DFT (r2SCAN) predicts that V_O with added H near the a-Al2O3/a-SiO2 interface (at a depth of 1.2 Å in amorphous Al2O3 from interface 2) (remark: one site in one model; a lower structure may be missing; the passivant doesn't stay bonded at the defect; includes a wider rearrangement of the stack; not checked against measurements) has a binding energy (positive if bound) relative to a free H atom (charge +2 before and after) of 1.43 eV.

HISS gives an O vacancy with added H near the interface of amorphous HfO2 on amorphous In2O3 (2.0 Å into the amorphous HfO2 from interface 1) (remark: one site in one model; includes a wider rearrangement of the stack; a lower structure may be missing; the passivant doesn't stay bonded at the defect; not checked against measurements) a binding energy (positive if bound) relative to a free H atom (Fermi level at mid-gap of amorphous In2O3) of 4.52 eV and a binding energy (positive if bound) relative to a free H atom (Fermi level at the CBM of amorphous In2O3) of 3.04 eV.

DFT (r2SCAN) predicts that regular Si-Si bond + H, near the SiO2/Si0.75Ge0.25(001) interface (Si0.75Ge0.25 strained to Si) (1.6 Å deep in Si0.75Ge0.25, measured from interface 1) (remark: one site in one model; not checked against measurements) has a binding energy (positive if bound) relative to a free H atom (charge +1 before and after) of 2.78 eV, a binding energy (positive if bound) relative to a free H atom (Fermi level at the VBM of Si0.75Ge0.25) of 1.46 eV and a binding energy (positive if bound) relative to a free H atom (Fermi level at mid-gap of Si0.75Ge0.25) of 1.18 eV.

HISS gives an N vacancy with added H near the interface of Si3N4 on the polar faces of Al0.25Ga0.75N (site in Al0.25Ga0.75N, distance to interface 1 = 1.4 Å, Al0.25Ga0.75N(0001) metal face next to Si3N4) (remark: one site in one model; not checked against measurements) a binding energy (positive if bound) relative to a free H atom (charge 0 before and after) of 2.45 eV, a binding energy (positive if bound) relative to a free H atom (charge -1 before and after) of 1.76 eV and a binding energy (positive if bound) relative to a free H atom (Fermi level at the CBM of Al0.25Ga0.75N) of 1.87 eV.

HISS predicts that (N_O + H) near the a-SiO2/a-InGaZnO4 interface (model 2) (at a depth of 6.4 Å in amorphous InGaZnO4 from interface 1) (remark: one site in one model; a nearby site is lower; a lower state of another sort isn't counted; includes a wider rearrangement of the stack; not checked against measurements) has a binding energy (positive if bound) relative to a free H atom (charge +1 before and after) of 3.44 eV.

DFT (r2SCAN) gives the N_2O≡Si• dangling bond with added H, near the Si2N2O/Si(001) interface (at a depth of 3.4 Å in amorphous Si2N2O from interface 2) (remark: one site in one model; a lower structure may be missing; not checked against measurements) a binding energy (positive if bound) relative to a free H atom (Fermi level at mid-gap of Si) of 2.72 eV and a binding energy (positive if bound) relative to a free H atom (Fermi level at the CBM of Si) of 3.10 eV.

HISS gives Si on Ga's site with added H near the interface of Si3N4 on the polar faces of GaN (0.8 Å into the GaN from interface 1, the Ga face, (0001), of GaN against Si3N4) (remark: one site in one model; not checked against measurements) a binding energy (positive if bound) relative to a free H atom (charge +1 before and after) of 0.80 eV, a binding energy (positive if bound) relative to a free H atom (charge 0 before and after) of 3.00 eV and a binding energy (positive if bound) relative to a free H atom (Fermi level at the CBM of GaN) of 2.94 eV.

hybrid DFT (HSE06) predicts that C on Ga's site with added H near the interface of SiO2 on the polar faces of GaN (3.7 Å deep in GaN, interface 1, Ga-face (0001) GaN/SiO2) (remark: one site in one model; not checked against measurements) has a binding energy (positive if bound) relative to a free H atom (charge 0 before and after) of 3.76 eV and a binding energy (positive if bound) relative to a free H atom (Fermi level at the CBM of GaN) of 3.70 eV.